| Formula | Case | Theory | Remark | Total Bader charge of the gas-derived atoms at the transition state [e] | Σq_Bader (gas-derived atoms, products adsorbed) [e] |
|---|---|---|---|---|---|
| amorphous SiO2 with a surface OH density of 4.1 nm⁻² | etch step (*O)3SiF + CF2(g) → (*O)2SiF-CF2-*O (CF2 inserting into the Si-O back bond), at a site with one Si that starts bonded to F at 1.56, O at 1.61, O at 1.62 and O at 1.63 Å, whose 1.61 Å bond breaks, 1.45 nm² cell | r2SCAN+rVV10 | one patch of a glass that a learned potential made; one site of one small amorphous model; the surface is metastable, as it has a lower form; charges from the smooth valence density | -0.09 | -0.13 |